Nd(0001) [P6₃/mmc] on top of KErTe₂(101̄4) [R3̄m]; r2SCAN+rVV10; shortest distance across 3.27 Å; interface dipole 0.24 eV
I-43d Bi4Si3O12(110) on Pca21 ZrO2(110); r2SCAN+rVV10; work of separation 1.65 J/m²; shortest distance across 2.03 Å; interface dipole 1.72 eV
largely disordered AlHf/a-HfO₂ stack, with 2 interfacial O atoms per nm²; r2SCAN with HSE06 band edges (remark: a learned potential made the glass; doubtful); hole barrier 4.354 eV
V(111) [Im3̄m] on top of WS₂(0001) [P6₃/mmc]; r2SCAN+rVV10; shortest distance across 2.25 Å; interface dipole -0.76 eV
SrZrO₃/PbHfO₃ interface grown on SrSnO₃(001); a dielectric-dependent hybrid + SOC; hole barrier from the first layer into the second -1.308 eV; calculated first layer's gap 5.894 eV; calculated second layer's gap 3.458 eV
LaAl₀.₂₅Lu₀.₇₅O₃/Ba₀.₅Ca₀.₅Sn₀.₇₅Ti₀.₂₅O₃ interface grown on KTaO₃(001); a dielectric-dependent hybrid + SOC; hole barrier from the first layer into the second 1.041 eV; calculated first layer's gap 6.352 eV; calculated second layer's gap 5.055 eV
In₀.₆₂₅Ga₀.₃₇₅As/In₀.₃₇₅Al₀.₆₂₅As interface grown on In₀.₃₇₅Al₀.₆₂₅As(001); HSE06 + SOC; electron barrier from the first layer into the second 0.772 eV; hole barrier from the first layer into the second 0.397 eV; calculated first layer's gap 0.557 eV; calculated second layer's gap 1.727 eV
a-Al₀.₈Ti₀.₂O₁.₆/1L-MoSe₂ heterojunction; dielectric-dependent PBE0 (remark: a learned potential made the glass; this method failed its lab check); calculated insulator gap 6.313 eV
P4/mmm FeNi(101) on Cmcm TaB(001); r2SCAN+rVV10; work of separation 4.73 J/m²; shortest distance across 2.08 Å; contact potential 1.34 eV
La₀.₅Bi₀.₅GaO₃/Na₀.₅Ag₀.₅Ta₀.₂₅Nb₀.₇₅O₃ interface grown on SrTiO₃(001); a dielectric-dependent hybrid + SOC; hole barrier from the first layer into the second -0.183 eV; calculated first layer's gap 4.110 eV; calculated second layer's gap 2.681 eV
NiGe(001) contact to Ge(001) with boron substituted for germanium at the interface, 1.03×10¹⁴ cm⁻²; HSE (remark: another sort of site lies lower; the Fermi level reaches a band edge; an idealized interface; the same calculation in r2SCAN failed its lab check); electron barrier 0.72 eV; hole barrier 0.02 eV
Cu₂WS₄(001) [I4̄2m]/Rb₃AuO(100) [Pm3̄m] heterostructure; r2SCAN+rVV10 with HSE06 band edges; valence offset (film less substrate) -0.47 eV; conduction offset (film less substrate) 0.85 eV